Simulation summary

hybrid DFT (HSE06) predicts that Mg3NbIr4 in P4/mmm has an electronic density of states near the Fermi level (within about 0.4 eV) of 0.214 states/eV per atom.
hybrid DFT (HSE06) predicts that neutral Se(Cu) in Cu2SiSe3 in Imm2 (cell size N_atoms = 30) has an electronic density of states near the Fermi level (within about 0.4 eV) of 0.205 states/eV per atom.
MS1 predicts that N(O) in LaTiO3 in R-3c (1 of 18 replaced) has an electronic density of states near the Fermi level (within about 0.4 eV) of 0.428 states/eV per atom.
DFT (r2SCAN) gives Sr2Ir4CuSb3 in P-4m2 an electronic density of states near the Fermi level (within about 0.4 eV) of 0.482 states/eV per atom.
r²SCAN+rVV10 predicts that Zr(Co) (site 1 of 2) in C14 TaCo2 in P6_3/mmc (1 of 24 replaced) has an electronic density of states near the Fermi level (within about 0.4 eV) of 1.204 states/eV per atom, a spin polarization ratio near the Fermi energy of -17.63 %, a total spin moment per cell of 33.82 Bohr magnetons and a maximum spin magnetic moment on a single atom of 1.716 Bohr magnetons.
DFT-PBEsol gives Hf(Ti) in TiBiAl2O6 in R3 (1 of 4 replaced) an electronic density of states near the Fermi level (within about 0.4 eV) of 0.306 states/eV per atom, a spin polarization ratio near the Fermi energy of 87.80 %, a total spin moment per cell of 3.971 Bohr magnetons and a maximum spin magnetic moment on a single atom of 0.877 Bohr magnetons.
hybrid DFT (HSE06) gives neutral V(Nb) (10-fold site) in Nb4Sn3 in I4/mmm (cell size N_atoms = 35) an electronic density of states near the Fermi level (within about 0.4 eV) of 0.432 states/eV per atom.
DFT (r2SCAN) predicts that Li(Cu) in MgPd2Cu in C2/m (1 of 8 replaced) has an electronic density of states near the Fermi level (within about 0.4 eV) of 0.217 states/eV per atom.
DFT (r2SCAN) gives a neutral Ca vacancy in CaMg11Pd in C2/m (52-atom cell) an electronic density of states near the Fermi level (within about 0.4 eV) of 0.447 states/eV per atom.
hybrid DFT (HSE06) gives Co substituting for Ta in A15 Ta3Au in Pm-3n (1 in 24) an electronic density of states near the Fermi level (within about 0.4 eV) of 0.789 states/eV per atom.
r²SCAN+SOC predicts that Pt3AgCu8 in Pmmm has an electronic density of states near the Fermi level (within about 0.4 eV) of 0.434 states/eV per atom.
DFT (LDA) gives Cl substituting for S in TiS in P63/mmc (1 in 18) an electronic density of states near the Fermi level (within about 0.4 eV) of 0.657 states/eV per atom.
mBEEF predicts that ordered ScSe0.25S0.75 in Pm-3m has an electronic density of states near the Fermi level (within about 0.4 eV) of 0.582 states/eV per atom.
DFT (r2SCAN) predicts that Pb(Al) in Ti3ZnAl2 in P4/mmm (1 of 18 replaced) has an electronic density of states near the Fermi level (within about 0.4 eV) of 0.831 states/eV per atom.
LDA (VWN) predicts that GeSb3 in R-3m has an electronic density of states near the Fermi level (within about 0.4 eV) of 0.369 states/eV per atom.
DFT (LDA) gives Sc5Ti3N8 in R-3m an electronic density of states near the Fermi level (within about 0.4 eV) of 0.260 states/eV per atom.
HISS gives PtNi2Al3 in P4/mmm an electronic density of states near the Fermi level (within about 0.4 eV) of 0.281 states/eV per atom.
hybrid DFT (HSE06) predicts that ScTiHf2Pd12 in I4/mmm has an electronic density of states near the Fermi level (within about 0.4 eV) of 0.088 states/eV per atom.
HSE06+D3(BJ) gives Nb substituting for Zr (site 1 of 2) in HfZrSe2Te2 in P3m1 (1 in 6) an electronic density of states near the Fermi level (within about 0.4 eV) of 0.243 states/eV per atom.
mBEEF gives neutral V(Ge) (next to 1 C) in Ge2Si2C in Cm (cell size N_atoms = 50) an electronic density of states near the Fermi level (within about 0.4 eV) of 0.143 states/eV per atom.
r²SCAN+rVV10 gives Ta substituting for Al (site 5 of 5) in TiAl3 in I4/mmm (4.17% Ta) an electronic density of states near the Fermi level (within about 0.4 eV) of 0.389 states/eV per atom.
HSE12s predicts that Nb2MoCu in P4/mmm has an electronic density of states near the Fermi level (within about 0.4 eV) of 0.628 states/eV per atom.
DFT (LDA) predicts that B(C) in V4AgGaC2 in P-6m2 (1 of 8 replaced) has an electronic density of states near the Fermi level (within about 0.4 eV) of 0.588 states/eV per atom.
hybrid DFT (HSE06) predicts that a neutral Ti-on-Al antisite (site 4 of 6) in TiNbW2Al12 in Pmmm (32-atom cell) has an electronic density of states near the Fermi level (within about 0.4 eV) of 0.246 states/eV per atom.